DFT results

When columbite-type nickel metavanadate is calculated with r2SCAN+U, the per-axis rms displacement of Ni atoms from equilibrium at 0 K is 0.039 Å, the per-axis rms displacement of V atoms from equilibrium at 0 K is 0.037 Å and the per-axis rms displacement of O atoms from equilibrium at 0 K is 0.053 Å. When La2RhIn8 (space group P4/mmm) is calculated with r2SCAN, the per-axis rms displacement of La atoms from equilibrium at 0 K is 0.034 Å, the per-axis rms displacement of Rh atoms from equilibrium at 0 K is 0.038 Å and the per-axis rms displacement of In atoms from equilibrium at 0 K is 0.043 Å.